Relaxed structures from a DFT study of interstitial H at the Al core of the 30° Shockley partial in AlAs (F-43m)

They can include metastable forms and reference structures, such as a clean host or a free molecule. Learned potentials proposed many of the starting structures, and made any amorphous part.

The defect in the dipole's cell (Al288As288H, charge +1), relaxed in r2SCAN:
577
Lattice="21.4726 -19.6914 0.9582 20.3661 19.6914 -0.876 0 0 16.0645" pbc="T T T"
As 12.513 9.419 -0.377
Al 14.851 10.227 -0.254
Al 28.767 10.237 -0.313
As 17.216 6.142 -0.206
As 24.184 6.132 -0.176
Al 19.54 6.952 -0.174
Al 26.493 6.951 -0.234
As 19.514 9.41 -0.187
As 26.464 9.405 -0.235
Al 21.834 10.224 -0.182
As 14.878 12.693 -0.229
Al 17.212 13.507 -0.154
Al 24.149 13.499 -0.177
Al 24.25 3.677 -0.122
As 21.835 12.682 -0.146
As 17.277 15.969 -0.064
As 24.171 15.958 -0.1
Al 15.238 0.417 0.038
Al 22.065 0.4 0.028
Al 19.612 16.805 -0.041
As 12.993 -0.46 0.126
Al 26.903 -2.868 0.22
Al 13.015 -2.923 0.281
As 29.341 -6.954 0.382
As 31.689 -3.604 0.365
Al 10.744 -6.307 0.465
Al 31.67 -6.095 0.473
As 10.779 -3.896 0.471
As 8.401 -7.014 0.594
Al 6.103 -2.9 0.711
Al 34.045 -2.859 0.815
As 6.15 -0.427 0.851
Al 3.912 0.445 0.958
As 41.278 -0.422 1.067
Al 38.982 0.415 1.13
As 34.26 -0.401 1.211
As 4.237 2.888 1.207
Al 6.597 3.687 1.273
As 6.654 6.148 1.373
Al 34.572 3.766 1.461
As 34.588 6.208 1.508
As 32.244 3.061 1.626
Al 9 6.934 1.554
Al 11.347 10.261 1.609
As 11.44 2.82 1.664
As 13.706 6.14 1.708
Al 29.951 7.011 1.657
As 29.939 9.454 1.678
As 9.597 -0.614 1.756
Al 13.763 3.68 1.783
Al 27.707 3.693 1.818
As 20.705 6.134 1.842
As 27.66 6.149 1.77
Al 23.021 6.949 1.831
Al 16.038 6.954 1.789
As 16.022 9.414 1.766
As 22.992 9.406 1.822
Al 18.351 10.227 1.819
Al 25.305 10.22 1.782
As 25.299 12.675 1.814
As 30.068 -0.438 1.922
Al 32.198 0.674 1.915
As 18.456 2.861 1.891
As 25.413 2.859 1.892
Al 20.772 3.678 1.902
As 18.366 12.688 1.855
Al 20.689 13.508 1.873
Al 23.061 16.804 1.936
As 23.253 -0.423 2.039
Al 25.554 0.404 2.003
As 20.742 15.969 1.959
As 16.304 -0.415 2.101
Al 11.787 0.405 2.054
Al 18.606 0.409 2.053
As 18.762 -16.815 2.207
Al 21.08 -15.984 2.169
As 21.145 -13.524 2.247
As 21.079 -3.692 2.18
Al 16.438 -2.871 2.21
Al 23.395 -2.877 2.183
Al 16.535 -12.683 2.305
Al 23.469 -12.706 2.255
As 16.533 -10.231 2.331
As 23.492 -10.245 2.283
Al 18.848 -9.419 2.285
Al 25.82 -9.432 2.326
As 18.823 -6.962 2.268
As 25.813 -6.97 2.297
Al 21.14 -6.148 2.25
As 14.139 -3.706 2.308
As 28.098 -3.69 2.272
Al 30.425 -2.856 2.307
Al 14.181 -6.164 2.351
Al 28.141 -6.153 2.367
Al 9.565 -3.015 2.397
As 30.496 -10.278 2.468
Al 11.894 -9.449 2.464
As 11.88 -7.002 2.497
As 32.841 -6.948 2.513
Al 7.24 -6.205 2.613
Al 35.185 -6.167 2.728
As 7.254 -3.754 2.669
Al 7.501 0.416 2.737
As 35.24 -3.7 2.815
Al 37.597 -2.891 2.909
As 2.843 -0.423 2.974
Al 0.554 0.421 3.033
As 37.809 -0.431 3.116
Al 35.528 0.408 3.219
As 7.819 2.826 3.266
As 35.668 2.876 3.442
Al 33.438 7 3.539
H 32.24 0.689 3.596
Al 10.188 3.592 3.606
As 10.182 6.076 3.591
As 12.513 9.416 3.641
Al 31.112 3.826 3.672
As 31.107 6.253 3.662
Al 12.511 6.939 3.694
Al 28.777 10.248 3.699
As 14.943 2.857 3.831
As 28.868 2.872 3.824
As 17.211 6.134 3.812
As 24.189 6.137 3.838
Al 19.537 6.949 3.844
Al 26.496 6.963 3.782
As 19.515 9.408 3.829
As 26.47 9.417 3.78
Al 14.848 10.231 3.763
Al 21.836 10.226 3.834
As 14.87 12.698 3.79
Al 24.164 13.509 3.839
As 21.944 2.858 3.919
Al 17.274 3.676 3.881
Al 24.248 3.681 3.893
As 21.847 12.688 3.869
Al 17.205 13.507 3.865
As 24.219 15.974 3.914
As 26.69 -0.426 4.045
Al 22.09 0.404 4.035
Al 28.972 0.41 3.957
As 17.261 15.97 3.959
Al 19.593 16.802 3.978
As 19.793 -0.42 4.054
Al 15.083 0.409 4.076
As 22.224 -16.81 4.172
Al 17.616 -15.985 4.23
Al 24.555 -15.981 4.181
As 17.607 -3.696 4.214
As 24.575 -3.697 4.214
Al 19.913 -2.874 4.18
Al 26.896 -2.876 4.248
As 12.746 -0.428 4.19
As 17.671 -13.523 4.3
As 24.628 -13.522 4.266
Al 19.989 -12.702 4.263
Al 26.961 -12.708 4.33
As 20.002 -10.242 4.291
As 26.996 -10.243 4.347
Al 22.324 -9.426 4.287
As 15.354 -6.974 4.342
As 22.307 -6.966 4.267
Al 17.663 -6.152 4.278
Al 24.631 -6.156 4.291
Al 12.957 -2.882 4.301
As 13.069 -10.252 4.441
Al 15.377 -9.426 4.352
As 29.344 -6.95 4.4
As 31.704 -3.597 4.387
Al 29.331 -9.429 4.452
Al 10.689 -6.147 4.489
Al 31.675 -6.094 4.49
As 10.645 -3.657 4.501
As 8.394 -6.992 4.609
Al 6.175 -2.898 4.723
Al 34.081 -2.877 4.832
As 6.437 -0.432 4.817
Al 4.096 0.414 4.944
As 41.213 -0.424 5.092
Al 38.922 0.417 5.164
As 4.268 2.871 5.214
As 34.428 -0.449 5.256
Al 32.295 0.669 5.273
Al 6.615 3.677 5.272
As 6.664 6.141 5.378
Al 34.591 3.771 5.484
As 34.595 6.212 5.533
Al 9.005 6.934 5.563
Al 11.347 10.262 5.625
As 11.396 2.79 5.705
As 32.279 3.045 5.663
As 13.694 6.121 5.728
Al 29.945 7.02 5.687
As 29.936 9.461 5.694
Al 13.739 3.655 5.809
Al 27.698 3.697 5.827
As 27.655 6.152 5.783
Al 16.03 6.944 5.805
Al 23.023 6.947 5.847
As 16.019 9.407 5.779
As 22.991 9.403 5.838
Al 18.348 10.223 5.834
Al 25.304 10.215 5.799
As 25.294 12.669 5.836
As 18.462 2.861 5.904
As 25.405 2.86 5.906
Al 20.777 3.677 5.918
As 20.707 6.133 5.857
As 18.367 12.685 5.867
Al 20.691 13.508 5.884
Al 23.066 16.809 5.937
As 30.223 -0.39 5.972
Al 18.621 0.408 6.037
Al 25.524 0.405 6.036
As 20.747 15.969 5.964
As 16.325 -0.421 6.053
As 23.231 -0.425 6.065
As 18.747 -16.814 6.226
Al 21.069 -15.982 6.187
As 21.076 -3.693 6.203
Al 16.438 -2.876 6.209
Al 23.391 -2.879 6.204
As 21.14 -13.523 6.264
Al 16.54 -12.681 6.325
Al 23.464 -12.699 6.273
As 23.492 -10.239 6.299
Al 18.848 -9.418 6.305
Al 25.821 -9.426 6.344
As 18.821 -6.962 6.29
As 25.819 -6.962 6.314
Al 21.138 -6.15 6.27
As 14.141 -3.714 6.285
As 28.119 -3.672 6.289
Al 30.451 -2.834 6.335
Al 11.656 0.391 6.272
As 16.534 -10.228 6.354
Al 11.894 -9.453 6.448
As 11.883 -7.008 6.443
Al 14.185 -6.17 6.35
Al 28.149 -6.141 6.385
As 30.497 -10.279 6.482
As 32.838 -6.948 6.532
Al 7.235 -6.217 6.641
Al 9.537 -3.011 6.634
As 7.231 -3.771 6.723
Al 35.182 -6.165 6.754
As 35.23 -3.7 6.859
Al 37.585 -2.885 6.938
As 2.87 -0.415 6.918
Al 0.573 0.421 7
Al 7.368 0.441 6.96
As 37.774 -0.424 7.171
As 9.54 -0.605 7.256
Al 35.488 0.438 7.314
As 7.781 2.86 7.303
As 35.669 2.895 7.477
Al 10.166 3.61 7.636
As 10.173 6.089 7.609
Al 33.428 7.014 7.56
Al 31.103 3.784 7.692
As 31.11 6.225 7.671
Al 12.508 6.942 7.71
As 12.513 9.418 7.656
Al 28.767 10.237 7.718
As 14.965 2.859 7.844
As 28.846 2.889 7.833
As 17.216 6.142 7.826
Al 26.493 6.95 7.803
As 19.514 9.41 7.845
As 26.464 9.405 7.798
Al 14.851 10.227 7.778
As 14.878 12.692 7.804
Al 29.001 0.443 7.946
As 21.942 2.855 7.939
Al 17.285 3.687 7.893
Al 24.25 3.677 7.915
As 24.184 6.132 7.856
Al 19.541 6.952 7.859
Al 21.834 10.224 7.85
As 21.835 12.682 7.886
Al 17.212 13.507 7.879
Al 24.149 13.499 7.856
As 24.171 15.958 7.932
As 26.715 -0.416 8.036
As 17.278 15.968 7.969
Al 19.611 16.805 7.99
As 19.758 -0.416 8.078
Al 15.238 0.417 8.07
Al 22.066 0.4 8.06
As 22.23 -16.811 8.178
Al 24.562 -15.984 8.184
As 17.589 -3.689 8.232
As 24.582 -3.693 8.228
Al 19.9 -2.871 8.197
As 12.993 -0.46 8.158
Al 17.616 -15.982 8.256
As 17.673 -13.521 8.32
As 24.63 -13.524 8.273
Al 19.989 -12.701 8.282
Al 26.966 -12.719 8.34
As 20.006 -10.241 8.308
Al 22.326 -9.425 8.305
As 22.311 -6.966 8.283
Al 24.634 -6.152 8.307
Al 17.652 -6.147 8.296
Al 13.015 -2.923 8.313
Al 26.903 -2.867 8.262
As 26.996 -10.251 8.361
Al 15.366 -9.42 8.37
As 15.339 -6.964 8.362
As 29.341 -6.955 8.417
As 31.695 -3.604 8.411
As 13.05 -10.226 8.459
Al 29.33 -9.433 8.467
Al 10.744 -6.307 8.497
Al 31.67 -6.093 8.509
As 10.779 -3.896 8.503
As 8.401 -7.014 8.625
Al 6.103 -2.9 8.743
Al 34.051 -2.824 8.86
As 6.15 -0.427 8.882
Al 3.912 0.445 8.989
As 41.28 -0.423 9.096
Al 38.983 0.412 9.163
As 4.237 2.888 9.239
As 34.209 -0.375 9.25
Al 6.597 3.687 9.305
As 6.654 6.148 9.406
Al 34.547 3.758 9.511
As 34.587 6.203 9.545
Al 9 6.934 9.586
Al 11.347 10.262 9.642
As 11.44 2.82 9.696
As 32.239 3.023 9.669
As 13.706 6.139 9.74
Al 29.95 7.016 9.695
As 29.938 9.458 9.709
As 9.597 -0.614 9.789
Al 13.763 3.68 9.816
As 27.661 6.146 9.803
Al 16.038 6.954 9.821
As 16.022 9.414 9.798
Al 25.306 10.22 9.815
As 25.299 12.675 9.847
As 18.456 2.862 9.923
As 25.416 2.859 9.926
Al 20.773 3.677 9.935
Al 27.715 3.688 9.867
As 20.706 6.133 9.874
Al 23.022 6.949 9.865
As 22.992 9.406 9.854
Al 18.351 10.228 9.852
As 18.366 12.688 9.888
Al 20.689 13.508 9.905
As 30.082 -0.431 9.957
Al 25.553 0.403 10.041
As 20.741 15.969 9.991
Al 23.061 16.804 9.968
As 16.305 -0.414 10.133
As 23.251 -0.423 10.071
Al 11.787 0.405 10.086
Al 18.607 0.409 10.086
As 18.762 -16.817 10.24
Al 21.079 -15.985 10.202
As 21.078 -3.692 10.213
Al 16.438 -2.871 10.242
Al 23.394 -2.877 10.216
As 21.145 -13.525 10.279
Al 16.531 -12.685 10.341
Al 23.469 -12.707 10.288
As 23.491 -10.246 10.315
Al 18.847 -9.419 10.318
As 18.823 -6.963 10.301
As 25.811 -6.972 10.329
Al 21.139 -6.149 10.283
As 14.14 -3.705 10.34
As 28.096 -3.692 10.306
Al 30.416 -2.837 10.343
Al 32.212 0.671 10.333
As 16.532 -10.232 10.365
Al 25.819 -9.433 10.358
Al 14.181 -6.164 10.383
Al 28.138 -6.152 10.4
Al 9.565 -3.015 10.429
As 30.496 -10.278 10.501
Al 11.894 -9.447 10.498
As 11.88 -7 10.529
As 32.841 -6.948 10.547
Al 7.24 -6.205 10.645
As 7.254 -3.755 10.701
Al 35.185 -6.162 10.759
As 35.243 -3.699 10.846
Al 7.501 0.416 10.769
Al 37.597 -2.887 10.941
As 2.843 -0.423 11.006
As 37.817 -0.431 11.145
Al 0.554 0.42 11.064
Al 35.519 0.377 11.242
As 7.819 2.826 11.298
As 35.667 2.858 11.475
Al 10.188 3.592 11.638
As 10.182 6.076 11.623
Al 33.432 7.003 11.572
Al 31.139 3.829 11.708
As 31.103 6.26 11.695
Al 12.511 6.939 11.726
As 12.513 9.416 11.673
Al 28.777 10.25 11.732
As 17.211 6.134 11.844
Al 26.498 6.962 11.815
As 26.47 9.417 11.813
Al 14.848 10.231 11.794
As 14.87 12.698 11.82
As 14.943 2.857 11.863
As 28.887 2.861 11.858
Al 17.274 3.676 11.913
Al 24.25 3.68 11.926
As 24.19 6.136 11.87
Al 19.537 6.949 11.876
As 19.515 9.409 11.861
Al 21.836 10.227 11.867
As 21.847 12.688 11.901
Al 17.204 13.508 11.897
Al 24.164 13.51 11.871
As 24.218 15.975 11.946
Al 28.988 0.385 11.999
As 21.945 2.858 11.952
As 17.261 15.97 11.991
Al 19.593 16.803 12.01
As 19.793 -0.419 12.087
As 26.688 -0.423 12.079
Al 15.083 0.41 12.108
Al 22.09 0.404 12.068
As 22.224 -16.81 12.203
Al 24.555 -15.982 12.213
As 17.607 -3.695 12.246
As 24.573 -3.698 12.246
Al 19.913 -2.874 12.212
As 12.746 -0.427 12.223
Al 17.604 -15.99 12.262
As 17.671 -13.527 12.332
As 24.628 -13.522 12.299
Al 19.987 -12.704 12.295
As 20.002 -10.243 12.323
Al 22.323 -9.427 12.319
As 22.306 -6.968 12.299
Al 17.663 -6.151 12.311
Al 24.63 -6.156 12.323
Al 12.957 -2.882 12.333
Al 26.893 -2.871 12.28
Al 26.961 -12.708 12.362
As 26.996 -10.243 12.379
Al 15.377 -9.425 12.384
As 15.355 -6.973 12.375
As 29.345 -6.949 12.431
As 31.707 -3.59 12.414
As 13.07 -10.249 12.474
Al 29.331 -9.427 12.484
Al 10.689 -6.146 12.521
Al 31.674 -6.083 12.52
As 10.645 -3.656 12.534
As 8.394 -6.991 12.641
Al 6.175 -2.898 12.755
As 6.436 -0.432 12.849
Al 34.084 -2.855 12.857
Al 32.281 0.67 12.924
Al 4.095 0.414 12.976
As 41.216 -0.424 13.125
Al 38.925 0.415 13.192
As 4.267 2.871 13.246
As 34.418 -0.443 13.284
Al 6.615 3.677 13.304
As 6.664 6.141 13.41
Al 34.57 3.764 13.502
As 34.596 6.208 13.56
Al 9.005 6.934 13.595
As 11.396 2.79 13.737
As 32.283 3.001 13.686
Al 29.945 7.023 13.715
As 29.935 9.464 13.729
Al 11.346 10.264 13.656
Al 13.739 3.655 13.841
Al 27.706 3.691 13.845
As 13.694 6.121 13.76
As 27.657 6.15 13.815
Al 16.03 6.944 13.837
As 16.019 9.407 13.811
Al 25.304 10.216 13.831
As 18.461 2.861 13.937
As 25.409 2.86 13.938
Al 20.777 3.677 13.949
As 20.708 6.133 13.889
Al 23.023 6.947 13.878
As 22.991 9.403 13.87
Al 18.348 10.224 13.866
As 18.367 12.685 13.9
As 25.294 12.67 13.868
Al 20.691 13.508 13.916
As 30.277 -0.363 13.999
As 20.746 15.97 13.997
Al 23.066 16.809 13.969
As 16.325 -0.421 14.086
As 23.23 -0.425 14.099
Al 18.621 0.409 14.069
Al 25.524 0.403 14.064
Al 21.068 -15.983 14.219
As 21.076 -3.693 14.236
Al 16.438 -2.876 14.241
Al 23.39 -2.878 14.235
As 18.748 -16.815 14.255
As 21.141 -13.523 14.295
Al 23.464 -12.699 14.304
As 23.493 -10.239 14.331
Al 18.848 -9.418 14.337
As 18.822 -6.962 14.323
As 25.82 -6.962 14.345
Al 21.138 -6.15 14.302
As 14.141 -3.713 14.318
As 28.121 -3.67 14.315
Al 30.445 -2.799 14.345
Al 11.656 0.391 14.305
Al 16.537 -12.682 14.354
As 16.534 -10.229 14.386
Al 25.821 -9.425 14.376
Al 14.185 -6.169 14.382
Al 28.15 -6.137 14.413
As 30.497 -10.278 14.514
Al 11.894 -9.451 14.479
As 11.883 -7.006 14.475
As 32.838 -6.946 14.561
Al 7.235 -6.217 14.674
Al 9.537 -3.011 14.667
Al 35.182 -6.165 14.783
As 7.231 -3.771 14.756
As 35.232 -3.701 14.881
Al 37.585 -2.883 14.968
As 2.87 -0.415 14.952
Al 0.572 0.421 15.034
Al 7.368 0.441 14.992
As 37.78 -0.423 15.203
As 9.54 -0.605 15.289
Al 35.494 0.443 15.302
As 7.78 2.86 15.336
As 35.672 2.896 15.494
As 10.173 6.089 15.642
Al 33.429 7.013 15.581
Al 10.166 3.61 15.668
Al 31.107 3.781 15.677
As 31.112 6.223 15.699
Al 12.508 6.943 15.742
Al 29.006 0.439 15.933
As 14.965 2.859 15.876
As 28.85 2.888 15.862
Al 17.284 3.687 15.925
As 21.942 2.855 15.97
As 19.758 -0.416 16.111
As 26.719 -0.417 16.066
As 22.23 -16.811 16.21
Al 24.562 -15.984 16.217
Al 19.9 -2.871 16.229
Al 17.619 -15.982 16.283
As 17.674 -13.521 16.35
As 24.63 -13.524 16.305
Al 19.99 -12.7 16.313
As 20.006 -10.241 16.34
Al 22.326 -9.425 16.337
As 22.312 -6.965 16.315
Al 24.635 -6.152 16.338
Al 17.652 -6.147 16.328
As 17.59 -3.689 16.264
As 24.582 -3.693 16.26
Al 26.966 -12.719 16.372
As 26.996 -10.251 16.393
Al 15.366 -9.42 16.401
As 15.339 -6.964 16.394
As 13.05 -10.226 16.49
Al 29.33 -9.433 16.499
